First-principles data

r2SCAN meta-GGA predicts that orthorhombic Cu$_{3}$AgRu$_{2}$ (No. 38) (under 1.5 GPa) has a first-shell Ru bond distance (max.) of 2.863 Å and a ΔV/V of -0.798 %.
r2SCAN meta-GGA predicts that Ti5Ru (Cmmm) (+2% uniaxial strain along [100]) has a first-shell Ru bond distance (max.) of 2.773 Å and a mean strain normal to the load axis of -0.501 %.